Computed values

Q: What does PET-OMat-S (machine-learned potential) give for KAgGe2H6 [Pm]?
A: The lowest optical phonon at the zone centre (negative if imaginary) is 35.45 cm⁻¹.

Q: What does PET-OMat-S (machine-learned potential) give for AgCo3Ti8 [P4/mmm, #123]?
A: The lowest optical phonon at the zone centre (negative if imaginary) is 51.39 cm⁻¹.

Q: What does PBEsol give for Cr2V5Hf [I4/mmm, #139]?
A: The lowest optical phonon at the zone centre (negative if imaginary) is 122.7 cm⁻¹.

Task: estimate the MACE-MPA-0 (machine-learned potential) result for Sn2Al4CoGd2 [I4/mmm, #139].
Answer: lowest optical phonon at the zone centre (negative if imaginary) 56.34 cm⁻¹